Computed values

When the zirconium iridium germanide ZrIrGe (space group #62) is calculated with r²SCAN+rVV10, the atomic volume is 16.6 Å^3/atom.
When Au_Pd (site 3 of 4) in CaMg2Pd9 intermetallic (space group #123) (substitution level 1/18) is calculated with r²SCAN, the electronic density of states near the Fermi level (within about 0.4 eV) is 0.744 states/eV per atom.
When the Sr6SeTe5(010) surface (space group #12) (film thickness 6.9 Å) is calculated with HSE06, the surface energy σ is 0.63 J/m^2.
We ran SevenNet-l3i5 (machine-learned potential) on the zirconium tantalum carbide ZrTa2C (space group #65) and found that its lowest optical phonon frequency at Γ (imaginary shown as negative) is 98.36 1/cm.
When P_N (next to 3 Sc and 3 Ti) in scandium titanium nitride Sc2Ti2N3 (space group #2) (substitution level 1/15) is calculated with GAM (remark: doubtful: it includes the strain energy of another functional's geometry), the substitution energy is 2.32 eV.
When the strontium indium oxide Sr3InO (space group #51) is calculated with r²SCAN+D3(BJ), the electronic density of states near the Fermi level (within about 0.4 eV) is 0.504 states/eV per atom.
When the scandium nitride Sc2N (space group #141) is calculated with PET-OMAD-S (machine-learned potential), the atomic volume is 15.6 Å^3/atom.
When Sn_Ga (site 1 of 2) in barium gallium oxide BaGa2O4 (space group #9) (substitution level 1/8) is calculated with HSE06, the calculated width of the largest electronic gap close to E_F is 2.190 eV, the calculated occupied-unoccupied gap is 1.234 eV, the net spin magnetisation per cell is 1 μ_B and the maximum site-projected spin moment is 0.161 μ_B.
When TlAsSe3 (space group #4) is calculated with PBEsol, the electron effective mass is 0.23 m_0.
We ran HSE06 on ZnMgSi2O6 (space group #15) and found that its atomic volume is 11.0 Å^3/atom.
We ran PBEsol on a neutral F interstitial in Ga6P3As2Sb (space group Pm) (24-atom cell, from the pure elements) and found that its formation enthalpy is -1.81 eV.
When Ba2CaMoO6 (space group C2/m) is calculated with r²SCAN, the length of lattice vector a is 10.26 Å, the unit-cell parameter b is 5.922 Å and the lattice constant c is 5.954 Å.